Computed values

compound	space group	case	method	remark	result
GaTaZr<sub>2</sub>	Fm-3m	(3 3 1) facet	r2SCAN	-	surface formation energy 1.80 J/m2
Nb2Au	Cmme	-	r2SCAN	-	crystal density 11.91 g/cc; E<sub>coh</sub> per atom 5.50 eV/atom; density of states at the Fermi level 0.869 per eV per atom
Ta3TeBr7	P3m1	-	vdW-DF3-opt2	-	magnetization M 0.00 Bohr magnetons per atom
IrNi<sub>3</sub>As<sub>4</sub>Se<sub>4</sub>	P1	-	r2SCAN	the magnetic order is undecided	maximum local magnetic moment 0.64 μ_B; μ_0M_s 0.00 T; spin polarization ratio at the Fermi energy (absolute value) 0.00 %; magnetic energy difference ΔE = E<sub>other</sub> − E<sub>FM</sub> (lowest-energy other order) -4 meV per magnetic atom
FeMg<sub>4</sub>O<sub>5</sub>	Cm	-	r²SCAN+U	-	maximum local magnetic moment 3.46 μ_B; μ_0M_s 0.33 T; magnetic energy difference ΔE = E<sub>other</sub> − E<sub>FM</sub> (lowest-energy other order) -3 meV per magnetic atom
SnCa<sub>4</sub>Se<sub>2</sub>S<sub>3</sub>	R-3m	H<sub>i</sub>	the study of a defect (r²SCAN, against HSE06's band edges)	-	defect formation enthalpy at mid-gap E<sub>F</sub> under the growth conditions most favourable to the defect 1.71 eV
IrLa<sub>5</sub>As<sub>4</sub>	I4/m	-	r²SCAN+rVV10	-	shear modulus 43 GPa; elastic modulus 108 GPa
Zr<sub>10</sub>Lu<sub>5</sub>Li<sub>4</sub>N<sub>20</sub>	C2/m	-	PBEsol	-	magnetization M 0.00 Bohr magnetons per atom
Mg<sub>2</sub>Be<sub>3</sub>P<sub>3</sub>O<sub>13</sub>H	Ccc2	-	r2SCAN	-	E<sub>form</sub> -2.64 eV/atom
CuSbS	Pnma	-	r2SCAN	-	magnetization M 0.00 Bohr magnetons per atom
CuSr<sub>6</sub>Ba<sub>23</sub>O<sub>30</sub>	P1	-	PBE0	the magnetic order is undecided	maximum local magnetic moment 0.66 μ_B
Nb<sub>2</sub>B	I4/mcm	(2 1 1) facet	r2SCAN	-	surface formation energy 2.87 J/m2
Ti<sub>5</sub>O<sub>6</sub>	Cm	-	r²SCAN+U	-	atomic volume 10.7 Å³ per atom
Ti4Sn14IrAsO40	P-1	-	r²SCANh	-	E<sub>form</sub> -2.06 eV/atom
Ir<sub>2</sub>MgS<sub>4</sub>	Fd-3m	(1 1 1) facet	r2SCAN	-	surface formation energy 1.30 J/m2
CsLi2Pt6In9	P4/nmm	-	r2SCAN	-	theoretical bandgap 0.00 eV
CaSb<sub>2</sub>O<sub>4</sub>	C2/m	-	r2SCAN	-	E<sub>form</sub> -2.02 eV/atom
Mn<sub>2</sub>ErSi<sub>2</sub>	I4/mmm	-	r2SCAN	4f levels left out	theoretical bandgap 0.00 eV
Pt<sub>3</sub>NiW<sub>2</sub>	Pmmm	-	r2SCAN	-	E<sub>form</sub> -0.26 eV/atom
CoNi<sub>3</sub>Te<sub>8</sub>	P-3m1	-	r2SCAN	-	atomic volume 23.6 Å³ per atom
TiO	R-3	-	r2SCAN	-	theoretical bandgap 0.00 eV
AlGeS	R-3m	-	HSE06	-	atomic volume 23.8 Å³ per atom
MoSeS	P3m1	-	r²SCAN+rVV10	-	magnetization M 0.00 Bohr magnetons per atom
CrB-type AlHf	-	-	r2SCAN	-	atomic volume 18.8 Å³ per atom